DFT results

r²SCAN gives FeCo2InC in P4/mmm, tetragonal a Fe 3d partial density of states at the Fermi level per eV per Fe atom of 0.80, a Co 3d partial density of states at the Fermi level per eV per Co atom of 0.80, an In 5s partial density of states at the Fermi level per eV per In atom of 0.066, an In 5p partial density of states at the Fermi level per eV per In atom of 0.13 and a C 2p partial density of states at the Fermi level per eV per C atom of 0.22.

r²SCAN predicts that iridium-193 Mössbauer spectra of SrIrPdGaSn in P4/nmm, tetragonal has a δIS (Ir, rel. to Ir metal) of -0.85 mm/s.

r²SCAN predicts that Sc3RhAl3Ge2 in P-62m, hexagonal has an average Bader volume per Sc atom of 11.5 Å^3, an average Bader volume per Rh atom of 33.5 Å^3, an average Bader volume per Al atom of 9.5 Å^3 and an average Bader volume per Ge atom of 29.6 Å^3.

r²SCAN predicts that Ag4Al3 in P-1, triclinic has a formation energy of -0.02 eV per atom.

r²SCAN predicts that Rb2Mg(CO3)2 in R-3m, rhombohedral has an elastic stiffness constant C11 of 152 GPa, an elastic stiffness constant C12 of 53.7 GPa, an elastic stiffness constant C13 of 30.8 GPa, an elastic stiffness constant C33 of 49.8 GPa, an elastic stiffness constant C44 of 12.0 GPa and an elastic stiffness constant C14 of 1.3 GPa.

r2SCAN+rVV10 predicts that Sr11AlSb9 in Iba2, orthorhombic has a volume of 33.8 Å3/atom.

r2SCAN+U+rVV10 shifted to the HSE06 gap predicts that Li3Tl3CrBr8 in C2/m has a refractive index along the b axis at 589 nm of 2.04, a refractive index n at 11° from [100] (λ = 589 nm) of 2.07 and a n (λ = 589 nm, E at 21° to c) of 2.16.

r2SCAN+rVV10 predicts that (O2)BiF6 in P-1, triclinic has a formation energy of -1.41 eV per atom.

r²SCAN predicts that CaTiN2 in R-3m, rhombohedral has an electron effective mass for density of states calculations of 0.99 m_0, an effective density of states in the conduction band at 300 K of 2.5e+19 per cm³, an energy separation between the two lowest conduction bands of 2.47 eV, a hole mass of 0.41 m_0, a valence-band density-of-states effective mass of 0.71 m_0 and a valence band effective density of states Nv at 300 K of 1.5e+19 per cm³.

r2SCAN+rVV10 predicts that Li2PaSnCl8 in P-1, triclinic has an avg. Bader charge (Li) of 0.90 e, an avg. Bader charge (Pa) of 2.49 e, an avg. Bader charge (Sn) of 1.38 e and an avg. Bader charge (Cl) of -0.71 e.

r2SCAN+rVV10 predicts that C12H11N5O6S in P-1, triclinic has a closest O–S contact distance of 1.43 Å.

r²SCAN predicts that ordered Zn4As2.5P0.5 in F-43m, cubic has a Zn 3d partial density of states at the Fermi level per eV per Zn atom of 0.024, an As 4s partial density of states at the Fermi level per eV per As atom of 0.005, an As 4p partial density of states at the Fermi level per eV per As atom of 0.82 and a P 3p partial density of states at the Fermi level per eV per P atom of 0.16.